Computed values

* tetragonal Y₂Mg₂Ag (space group I4/mmm, tetragonal): r2SCAN small-sphere absorption in water over the 400–700 nm range 28 μm²/μm³, small-sphere absorption in water over the 700–1350 nm range 5.7 μm²/μm³
* monoclinic Tl₅LaSe₄ (space group C2/m, monoclinic): HSE06 theoretical minimum direct band gap 1.65 eV, theoretical E_gap with SO coupling 0.67 eV, theoretical minimum direct band gap with spin-orbit coupling 1.40 eV